Crystal & Space group & Case & Theory & Remark & Result \\
\hline
SrNi4Cu8 & I4/mmm & - & PET-OMat-S (machine-learned potential) & - & formation enthalpy -0.01 eV/atom \\
In4NP3 & P3m1 & (11-20) slab, 4.0 Å thick & r²SCAN & - & ⟨d_NN⟩ 2.325 angstrom; separation of the film's two opposite outermost atomic planes 2.818 angstrom; minimum interatomic distance 2.053 angstrom \\
Y8AuGe5 & I-4 & neutral Y vacancy (next to 1 Au and 2 Ge), 28-atom cell, from the pure elements & r²SCAN & - & defect formation enthalpy ΔH_f 2.67 eV \\
Sn2SSe & R3m & neutral vacancy on the S sublattice, 28-atom supercell & rVV10 & doubtful: it relaxed to a cell whose proportions differ from the given one's by over 8% & calculated HOMO-LUMO energy gap ΔE_HL 0.059 eV \\
PtSrBaO3 & C2/m & (100) slab, 6.5 Å thick & GGA-PBEsol & - & surface formation energy 0.59 J m-2 \\
ZrNb11Mo20 & I4/mmm & - & GGA-PBEsol & - & mean density of states in a window of roughly ±0.4 eV centred on E_F 0.580 states/eV per atom \\
Mg7NiO8 & P4/mmm & - & r²SCAN & - & lattice parameter a 4.201 angstrom; length of lattice vector c 8.395 angstrom \\
Hf2Sn & I4/mcm & (100) surface, 13.6 Å film & LDA & doubtful: it includes the strain energy of another functional's geometry & surface formation energy 2.21 J m-2 \\
Na3Cu2SbO6 & C2/m & Ga substituting for Cu, 1 in 6 & GGA-PBEsol & not the ground state & cell spin magnetic moment 4 μB; largest atomic spin magnetic moment 0.529 μB \\
AlHg2CuTe3Se & Pc & - & r²SCAN & - & density 6.674 g cm⁻³; ⟨d_NN⟩ 2.566 angstrom; lattice parameter a 7.229 angstrom; lattice parameter b 7.593 angstrom; length of lattice vector c 11.24 angstrom; β angle of the conventional unit cell 129.8 ° \\
Hg2MgSSe2 & Cmc21 & (010) slab, 7.3 Å thick & HLE16 & - & electron affinity χ 5.24 eV \\
Ge5Si2C9 & Pm & neutral interstitial Ge, relative to the pure elements, supercell of 32 atoms & LDA & doubtful: it includes the strain energy of another functional's geometry & defect formation enthalpy ΔH_f 2.52 eV \\